Calculated properties

1. NaGaS2 (I-42d): SCAN reciprocal of the direction-averaged inverse hole effective mass 0.677 mₑ
2. CaPb3 (Pm-3m), -3% (001) biaxial strain, out-of-plane dimension fixed: PBEsol mean nearest-neighbour distance 3.338 Å, minimum distance from Pb to its nearest neighbors 3.338 Å, longest Pb–neighbour distance in the first coordination sphere 3.390 Å